We ran CCSD(T)//ωB97X-D3(BJ) on the gas-phase dissociative electron attachment e⁻ + Ge(O)H2 → Ge(O)H⁻ + H (remark: not checked against measurements) and found that its thermochemical threshold energy at 0 K is 0.77 eV.